First-principles data

| formula | space group | case | functional | result |
|---|---|---|---|---|
| V₂CuF₁₂ | P1̄, #2 | atomically thin sheet, 1 monolayer | r²SCAN+D3(BJ) | largest local magnetic moment (spin contribution) 0.795 Bohr magnetons |
| Zn₂Ag₂Ba | I4/mmm, #139 | (100) surface plane, 7.1 Å slab | DFT-r2SCAN | surface energy σ 0.69 J/m² |
| CsYMnBr6 | P312 | (11-20) surface, 3.5 Å film | PBEsol+DMFT | largest paramagnetic-state d-shell local moment at long times 4.858 Bohr magnetons; largest equal-time local magnetic moment of any d shell 4.873 Bohr magnetons |
| PdNbSi | P6̄2m, #189 | - | DFT-r2SCAN | ΔH_f -0.65 eV per atom |